First-principles data

cubic Rb$_{2}$KInF$_{6}$, under biaxial strain of +2.4% in the (001) plane by SevenNet-l3i5 (machine-learned potential) → ΔE vs. the undeformed cell 4.866 meV atom⁻¹, mean biaxial stress (tension positive) 1.507 GPa
Ga$_{3}$AlPAs$_{3}$ (R3m), under biaxial strain of -1% in the (0001) plane by PET-MAD-S 1.6+D3(BJ) (machine-learned potential) → ΔE vs. the undeformed cell 2.302 meV atom⁻¹, mean biaxial stress (tension positive) -1.695 GPa
InGaN$_{2}$ (P$\bar{4}$m2), +1% (001) biaxial strain, out-of-plane dimension fixed by GFN1-xTB (tight binding) → ΔE vs. the undeformed cell 1.782 meV atom⁻¹, mean biaxial stress (tension positive) 1.878 GPa
Ti$_{3}$Bi (P6$_{3}$/mmc), under biaxial strain of -2% in the (0001) plane by PET-OMAD-S (machine-learned potential) → ΔE vs. the undeformed cell 8.296 meV atom⁻¹, mean biaxial stress (tension positive) -3.936 GPa
MgZnO$_{2}$ (Pmn2$_{1}$), under biaxial strain of -1% in the (001) plane by PBEsol → ΔE vs. the undeformed cell 1.012 meV atom⁻¹, mean biaxial stress (tension positive) -1.280 GPa
HfZr5Ti4Si6 (Amm2), +2% biaxial strain in the (001) plane by PET-OMAD-S (machine-learned potential) → ΔE vs. the undeformed cell 9.718 meV atom⁻¹, mean biaxial stress (tension positive) 4.447 GPa
Al$_{2}$NP (P3m1), under biaxial strain of +1% in the (0001) plane by r2SCAN → ΔE vs. the undeformed cell 2.225 meV atom⁻¹, mean biaxial stress (tension positive) 2.441 GPa
Sn3SiO8 (C2/m), +1% biaxial strain in the (001) plane by rigid-ion Morse (force field) → ΔE vs. the undeformed cell 2.409 meV atom⁻¹, mean biaxial stress (tension positive) 3.475 GPa
TiPtSi (F-43m), -2.4% biaxial strain in the (001) plane, other dimensions held by revPBE → ΔE vs. the undeformed cell 23.35 meV atom⁻¹, mean biaxial stress (tension positive) -9.522 GPa
TaNbV$_{2}$O$_{10}$ (P4), uniaxial strain ∥ [001]: +1.6% by PBEsol → ΔE vs. the undeformed cell 0.946 meV atom⁻¹, stress along the uniaxial loading direction (positive for tension) 1.634 GPa
TlInAsBr (Fmmm), under biaxial strain of -2% in the (100) plane by PET-OMat-S (machine-learned potential) → ΔE vs. the undeformed cell 2.784 meV atom⁻¹, mean biaxial stress (tension positive) -0.753 GPa
BaSrZr$_{2}$O$_{6}$ (Amm2), under biaxial strain of +2.4% in the (100) plane by rigid-ion Morse (force field) (remark: doubtful) → ΔE vs. the undeformed cell 20.69 meV atom⁻¹, mean biaxial stress (tension positive) 8.863 GPa
La2CoAlO6 (P4/mmm), +2% biaxial strain in the (100) plane, other dimensions held by MACE-MPA-0 (machine-learned potential) → ΔE vs. the undeformed cell 10.65 meV atom⁻¹, mean biaxial stress (tension positive) 7.170 GPa
Ti$_{2}$Pt$_{2}$SiGe (P$\bar{4}$m2), [100] axis strained by -3.6%, remaining dimensions unchanged by PET-OMAD-S (machine-learned potential) → ΔE vs. the undeformed cell 19.07 meV atom⁻¹, stress along the uniaxial loading direction (positive for tension) -10.26 GPa
In$_{3}$GaSb$_{4}$ (P3m1), under biaxial strain of +3% in the (0001) plane by PET-MAD-S 1.6 (machine-learned potential) → ΔE vs. the undeformed cell 16.97 meV atom⁻¹, mean biaxial stress (tension positive) 2.590 GPa
t-HfO$_{2}$, under biaxial strain of -2% in the (110) plane by CHGNet 0.3.0+D3(BJ) (machine-learned potential) → ΔE vs. the undeformed cell 8.864 meV atom⁻¹, mean biaxial stress (tension positive) -7.254 GPa